formula	space group	functional	computed least direct gap with spin-orbit coupling [eV]
VOIBr<sub>2</sub>	P-1	r²SCAN+rVV10	0.51